According to PBEsol, Cs3Au3P2 (cesium gold phosphide) in No. 166 (+2.25% [11-20] uniaxial strain, lateral dimensions fixed) (remark: without LO-TO splitting) has a top optical phonon of 313 cm-1. At the r²SCAN level, BaAu2SnS2Se2 in No. 5 shows a volume of 28.3 Å³/atom.